Calculated properties

formula  symmetry  system  method  remark  result
near-interface Si vacancy in Si<sub>4</sub>O<sub>5</sub>N<sub>2</sub>/Si(001)  -  2.1 Å from interface 1 into the Si, bonded to 4 Si atoms  DFT-HSE06  one site in one model  spin-only total magnetic moment of the supercell, charge state -1 1 μB; d(Si–Si), shortest across the vacancy in the -1 charge state 2.64 Å; peak single-atom spin from Hirshfeld population analysis, on Si, in the -1 charge state 0.53 μB
amorphous In-Ga-Zn-O (In:Ga:Zn = 4:2:3)  -  Ga atom (with a share of the trapped electrons; neighbours O at 1.84, 1.90 and 2.02 Å; nearest metal Zn at 2.50 Å; 1.49 Å from the defect) at an O vacancy (charge 0; the missing O was bonded to 1 In, 1 Ga and 2 Zn; nearest metals Ga at 1.5 Å, Zn at 1.7 Å, Zn at 2.1 Å, In at 2.4 Å and Zn at 3.4 Å)  DFT-r2SCAN  such values missed their lab check; a learned potential made the glass; the sign means little, as η is near 1  nuclear quadrupole coupling constant C_Q of ⁷¹Ga 24.3 MHz; η<sub>Q</sub> 0.86
Re_Ni in a-Ni<sub>50</sub>Ta<sub>50</sub>  -  arithmetic mean over sites  DFT-r2SCAN  not checked against measurements; a learned potential made the glass; only 2 sites gave a value  substitutional energy with respect to bulk rhenium and bulk nickel 0.58 eV
free monolayer of h-BN  -  one impact of a neutral 35 eV Ar atom, incident along the normal, on a line that passes 0.71 Å from B at the top and 0.73 Å from N at the top, slab at 0 K, at the moment of the greatest force on the projectile  r2SCAN+rVV10 on r2SCAN geometries  not checked against measurements; one trajectory, not a mean  P.E. w.r.t. the resting slab and a non-interacting projectile 15.96 eV
decomposition of surface-bound Ti(C<sub>6</sub>H<sub>6</sub>) to Ti* and C<sub>6</sub>H<sub>6</sub>* on Si/Ti-terminated Ti<sub>5</sub>Si<sub>3</sub> (0001)  -  -  rev-vdW-DF2  -  transition-state Ti–C bond length for the bond being broken 3.10 Å; imaginary frequency of the transition state (magnitude, rigid slab) 88 1/cm; zero-point energy correction to the forward activation energy 0.01 eV
4H-SiC  P63mc  Al on Si's site next to F on C's site, 4H polytype, charge +1, spin 1/2, on the hexagonal site of Si and the quasi-cubic site of C, about Cs symmetry, nucleus: F with 1 Si at 1.77 Å and 1 Al at 1.95 Å, part of the defect, 2.48 Å from the atom with the most spin  r2SCAN on HSE06 geometries  this charge is never the stable one; in a test radical the isotropic part was over 25% off the all-electron value  isotropic ¹⁹F hyperfine coupling constant 1654 MHz; ¹⁹F dipolar hyperfine coupling T (A∥ = A<sub>iso</sub> + 2T) 68.9 MHz
short-circuited TaC(111)/Zn<sub>0.67</sub>Mg<sub>0.33</sub>O(0001)/TaC(111) capacitor with a wurtzite film and C-terminated electrodes  -  8 cation planes in the film, cation-ordered with zigzag chains of the minority species, lattice mismatch taken up by straining the rock-salt TaC, sharp-interface monodomain model  HSE06 band edges on the r2SCAN+rVV10 line-up  this method missed its lab check; a band edge is near the Fermi level in r2SCAN+rVV10, so carriers may spill into the film  electron injection barrier at the electrode from which the polarization points away -0.40 eV; n-type SBH (polarization into the interface) 1.55 eV; Φ<sub>p</sub> (P pointing away from the interface) 3.83 eV; hole barrier height for polarization directed toward the interface 1.87 eV
yttrium-doped tetragonal HfO<sub>2</sub> (space group P42/nmc) with Y on 12.5% of its cation sites and compensating vacancies on 3.12% of its O sites  -  lattice-matched to the polar phase's (001) plane under 0% biaxial strain, own minimum-energy orientation, cation disorder from a single Hf<sub>28</sub>Y<sub>4</sub>O<sub>62</sub> SQS  DFT-r2SCAN  the same calculation in r2SCAN+rVV10 missed its lab check; the tetragonal cell is distorted, and is tetragonal only on average  total energy relative to the ferroelectric orthorhombic (Pca2_1) film 10.1 meV per formula unit
amorphous In-Zn oxide (In:Zn = 5:1)  -  H atom (neighbours In at 2.07 Å (which has 5 O), In at 2.15 Å (5 O), In at 2.25 Å (4 O); nearest O at 2.60 and 2.69 Å) at an O vacancy with one H 2.5 Å away (charge 0; as H on metal; the missing O was bonded to 3 In and 1 Zn; the metals nearest to the vacant site are In at 2.0 Å, In at 2.4 Å, In at 2.5 Å, In at 2.5 Å and Zn at 3.7 Å)  HSE06 on r2SCAN geometries  a learned potential made the glass; it may ionize in a larger cell; this form is never the stable one in HSE06  s-orbital spin population in the atom's PAW sphere 0.017 electrons
monoclinic HfO<sub>2</sub>  No. 14  (Cu<sub>i</sub>–In<sub>Hf</sub>) defect complex, charge +1, spin 1/2, about C1 symmetry, nucleus: O with 1 Cu at 1.90 Å, 2 Hf at 2.09 to 2.17 Å and 1 In at 2.25 Å, 1.9 Å from the atom with the most spin  r2SCAN on HSE06 geometries  in a test radical the isotropic part was over 25% off the all-electron value  a<sub>iso</sub>(¹⁷O) -37.5 MHz; ¹⁷O dipolar hyperfine coupling T (A∥ = a<sub>iso</sub> + 2T) -18.8 MHz
silicon (100) surface in the 2×1 reconstruction with one fluorine atom bonded to each dimer atom  -  surface Si atom (bonded to H and 3 Si; 1.5 Å below the adsorbate-free surface's top heavy atom) beside reacted trisilylamine (split into FH8NSi3 (with F from the slab, with no bond to the surface) and H (on Si)), coverage = 0.85/nm2  r2SCAN on r2SCAN+rVV10 geometries  other products may be lower  ground-state q<sub>Bader</sub>(Si) 0.72 e; final-state partial charge on Si from Bader analysis, including the charge of the core hole -0.71 e
WS2  P63/mmc  2H polytype, in shear on (10-10) along [-12-10], other stresses relaxed  rev-vdW-DF2  not checked against measurements; in r2SCAN+rVV10 an instability sets in before the peak  engineering shear strain γ at the ideal shear strength 21 %